- TiPtSe₄ (space group P-3m1), neutral Se vacancy (site 2 of 4), 36-site supercell, all Δμ = 0 relative to the elemental phases: PBE (remark: doubtful: it includes the strain energy of another functional's geometry) defect formation energy 1.4 eV
- Sr4Li4AlSn3 (space group P3m1): SevenNet-l3i5 (machine-learned potential) average volume per atom 29 Å^3/atom
- GeSi₂ (space group C2/m): PBE computed largest eigenvalue gap in the neighborhood of the Fermi level 0.611 eV, computed energy separation between the highest filled and lowest empty states 0.611 eV
- InAlNSb (space group R3m), Te substituting for Sb, 1 in 7: PBE cell parameter a 3.963 Å, cell length c 19.80 Å, average distance from the impurity site to the 4 nearest atoms 2.747 Å, volume change per atom 0.755 %
- zinc metastannate (space group C2/m): MACE-MPA-0+D3(BJ) (machine-learned potential) B_0 128 GPa
- InGaPAs (space group Cm), (010) surface plane, 6.1 Å thin film: HSE06@PBE computed electronic band gap 1.0 eV
- alpha-titanium, (0001) surface plane, 11.6 Å thin film: MEAM (force field) specific surface energy 2.1 J/m2; vs lab value: Ti (P63/mmc): mean surface energy 1.7 J/m²
- MnCuInAl (space group P4mm), (110) surface plane, 6.3 Å thin film: PBE work function φ 4.4 eV